Computed values

At the r²SCAN+rVV10 level, the etch reaction 1/2 Y2O3(s) + 3 HCl(g) + 2 CO(g) → YCl3(CO)2(g) + 1.5 H2O(g) of bulk Y2O3 (Ia-3) shows an energy of the overall reaction per atom removed of -0.02 eV. At the DFT (PBEsol) level, the fcc Ir(111) / 4 atomic planes of W2N (fcc metal with ordered N in half of its octahedral holes)(001) / fcc Ir(111) junction (bottom-to-top order, 15:5:15 commensurate interface supercell (surface cells per layer), max. strain 2.8%, layer-to-layer twist of close-packed rows 4°, then 4°, top and bottom electrodes aligned) (remark: the same calculation in r2SCAN missed its lab check; an idealized interface; a layer is distorted or partly rebuilt) shows an adhesion energy between the W$_{2}$N and the upper Ir of 4.73 J m-2. At the DFT (r2SCAN) level, the Al-O complex (substitutional Al and off-center substitutional O on two Ir sites) in iridium (No. 225) (supercell with 108 lattice sites) (remark: this method missed its lab check on indium's pairs in Cu and Ag; may include binding to the vacancy beside O) shows a maximum binding energy among the configurations examined (attraction positive) of 0.940 eV. At the r²SCAN+rVV10 level, polar orthorhombic HfO$_{2}$ (space group Pca2₁) ((001) orientation, -2% biaxial strain, uniform P reversal, SA pathway (O across the cation planes) via Pbcm) shows a volume per cation site at the transition state of 31.79 Å3 and a computed E$_{g}$ (at the transition state) of 4.70 eV. According to RPBE//rev-vdW-DF2, Hf2P (Pnnm) (remark: not checked against measurements) has a harmonic Gibbs free energy of formation at 200 °C from solid Hf and black phosphorus of -0.961 eV per atom, a harmonic Gibbs free energy of formation at 300 °C from solid Hf and black phosphorus of -0.956 eV per atom and a harmonic Gibbs free energy of formation at 400 °C from solid Hf and black phosphorus of -0.951 eV per atom. According to ωB97X-D3(BJ), gaseous InMe2(acac) (name: (acetylacetonato)dimethylindium) has a ZPE correction of 5.020 eV. According to DFT (r2SCAN), the 24 Zn atoms in a-In–Ga–Zn–O with cation ratio In:Ga:Zn = 5:1:3 (melt-quench model no. 2, without defects) (remark: not checked against measurements; a learned potential made the glass) has an average initial-state Zn 1s binding energy shift of the 17 atoms coordinated by 4 O, relative to the average over all Zn atoms of 0.09 eV and an average initial-state Zn 1s binding energy shift of the 7 atoms coordinated by 5 O, relative to the average over all Zn atoms of -0.21 eV. According to r²SCAN + transition-state theory with r²SCAN vibrations, Rh-Si divacancy in Rh2Si (Pnma) (remark: this method missed its lab check on diffusion in compounds; a lower path may exist) has a lg D of the migrating defect in the [100] direction (a axis), D in cm² s⁻¹, 300 °C of -13.3.